First-principles data

According to LDA, Na2LiCoH6 [Fm-3m] has a CBM effective mass of 0.83 m_0.
At the rVV10 level, Ga2Se5 [C2/m] shows a CBM effective mass of 0.17 m_0.
According to GGA-PBEsol, In2SnMoO8 [Cmmm] has a CBM effective mass of 0.53 m_0.
At the LDA level, Cd2Zn3S2Se3 [R3m] shows a CBM effective mass of 0.07 m_0.
According to TM, LaLuO3 [P63/mmc] has a CBM effective mass of 0.43 m_0.
According to GGA-PBEsol, YAgSSe [P21] has a CBM effective mass of 0.39 m_0.
According to r²SCAN, In5AlP6 [R3] has a CBM effective mass of 0.11 m_0.
According to LDA, Ge3As2P [C2/m] (remark: doubtful) has a CBM effective mass of 0.14 m_0.
According to r2SCAN+D3(BJ), Hf3ZrTi2S4Se8 [P1] (remark: doubtful: the cell may not be fully relaxed) has a CBM effective mass of 0.59 m_0.
At the HISS+SOC level, MgCdSeTe [R3m] shows a CBM effective mass of 0.17 m_0.
According to HISS, a 2D sheet of InGaSSe [P3m1] (4 ML) has a CBM effective mass of 0.19 m_0.
At the rVV10 level, a 2D sheet of CrAlSe3 [P21/m] (layer number N = 1) shows a CBM effective mass of 0.84 m_0.